Pt$_8$PdCo$_2$ in C2/m by r²SCAN => field gradient's asymmetry (Pd) 0.08